Formula & System & Functional & Remark & Quadrupolar coupling constant C$_{Q}$ for nitrogen-14 [MHz] & ∫(ρ↑ − ρ↓) dV over the atom's Voronoi cell [electrons] \\
\hline
cubic BN & Mg$_{B}$–H$_{i}$ center, charge +1, spin 1/2, about Cs symmetry, nucleus: N with 4 B at 1.55 to 1.57 Å, 2.36 Å from the atom with the most spin, mean of 2 alike & r²SCAN on HSE06 geometries & probably depends on the cell's size & 0.31 & 0.048 \\
AlN & Zn$_{Al}$–Zr$_{Al}$ center, charge +1, spin 1/2, about Cs symmetry, nucleus: N with 3 Al at 1.85 to 1.88 Å and 1 Zn at 1.96 Å, 3.3 Å from the atom with the most spin, mean of 2 alike & r²SCAN on HSE06 geometries & - & 1.11 & 0.062 \\
GaN & As$_{N}$–As$_{N}$ center, charge +1, spin 1/2, about Cs symmetry, nucleus: N with 4 Ga at 1.92 to 1.96 Å, 3.32 Å from the atom with the most spin, mean of 2 alike & r²SCAN on HSE06 geometries & - & 0.33 & 0.062 \\